When tetragonal ordered NbW0.2Mo0.8 [P4/mmm] is calculated with PET-OMat-S (machine-learned potential), the minimum optical phonon frequency ω_min at the Γ point (imaginary modes negative) is 41.02 cm⁻¹.